DFT results

| Formula | Space group | Functional | Bulk modulus B$_0$ [GPa] |
|---|---|---|---|
| NaTi$_9$Ta$_4$NS$_{25}$ | P1, No. 1 | r2SCAN | 24 |
| Ta4NbRe5 | I4/mmm | r2SCAN | 293 |
| Sr2Cd2Bi3 | C2/m | r2SCAN+rVV10 | 36 |
| CdBe$_3$Se$_4$ | P2$_1$, No. 4 | r2SCAN+rVV10 | 73 |